Simulation summary

Q: What does HSE06+D3 give for CsLiO (P4/nmm)?
A: The computed band gap is 4.00 eV.

Task: estimate the DFT (r2SCAN) result for Ba₃AlP₃ (#64).
Answer: computed band gap 0.98 eV

Task: estimate the hybrid DFT (HSE06) result for RbCdAlF₆ (#216).
Answer: computed band gap 7.48 eV

Task: estimate the DD-r2SCANH with spin-orbit coupling result for CsLaTiO₄ (#62).
Answer: computed band gap 7.12 eV

Task: estimate the DFT (r2SCAN) result for Ti₃Hg₄C₂ (#166).
Answer: computed band gap 0.00 eV

Task: estimate the r2SCAN+rVV10 result for ordered Cs₀.₅Rb₀.₅H (#225).
Answer: computed band gap 2.96 eV

Experimentally, PbI2 (P-3m1) has a band gap of 2.32 eV (298 K, direct).
Task: estimate the DD-RSH-CAM with spin-orbit coupling result for 2H-PbI₂.
Answer: computed band gap 2.57 eV

Q: What does r2SCAN+rVV10 give for Li2MgGeSe4 (Pmn21)?
A: The computed band gap is 2.24 eV.

Task: estimate the hybrid DFT (HSE06) result for BeCN₂ (#14).
Answer: computed band gap 2.74 eV

Task: estimate the DFT (r2SCAN) result for Li₂Be₃S₄ (#115).
Answer: computed band gap 2.94 eV

Q: What does r2SCAN+rVV10 give for KSi₂N₃ (#5) (non-spin-polarized)?
A: The computed band gap is 3.42 eV.

As measured, Re (P63/mmc) has a band gap of 0 eV (a metal, no gap).
Task: estimate the DFT (r2SCAN) result for hcp Re.
Answer: computed band gap 0.00 eV

Task: estimate the DFT-PBE result for Nb₂CN (#166).
Answer: computed band gap 0.00 eV

Task: estimate the r2SCAN+rVV10 result for LaPt3 (Pm-3m).
Answer: computed band gap 0.00 eV

Q: What does r2SCAN+rVV10 give for Cs₃Li₂Pb₂Cl₁₃ (#5)?
A: The computed band gap is 0.24 eV.

Q: What does r2SCAN+rVV10 give for BaCuGe (#194)?
A: The computed band gap is 0.00 eV.

Task: estimate the hybrid DFT (HSE06) result for Ca3Be4Zn2As6 (C2/c).
Answer: computed band gap 1.24 eV

Q: What does hybrid DFT (HSE06) give for Zr₂InN MAX phase?
A: The computed band gap is 0.00 eV.

Experimentally, HfSiO4 (amorphous) has a band gap of 6.0 eV.
Q: What does hybrid DFT (HSE06) give for zircon-type HfSiO₄?
A: The computed band gap is 7.27 eV.

Task: estimate the DFT (r2SCAN) result for CaLaNi₄ (#186).
Answer: computed band gap 0.00 eV

Q: What does DD-r2SCANH give for K₃VO₄ (#198)?
A: The computed band gap is 7.98 eV.

Task: estimate the DD-RSH-CAM with spin-orbit coupling result for ordered NaBr₀.₂Cl₀.₈ (#139).
Answer: computed band gap 8.16 eV

Q: What does hybrid DFT (HSE06) give for Y6WO12 (R-3)?
A: The computed band gap is 4.56 eV.

Q: What does hybrid DFT (HSE06) give for KSnCl3 (Pnma)?
A: The computed band gap is 3.93 eV.